First-principles data

compound  theory  remark  energy barrier for the surface reaction from the adsorbed initial state [eV]
the reaction Ir(CH2CHCH2)* → Ir* + CH2CHCH2* on Si-terminated IrSi(011) (axes b < a < c)  RPBE//rev-vdW-DF2  the surface itself rearranges; the barrier may be far too high, as the path may not begin at the reactant's lowest pose  1.45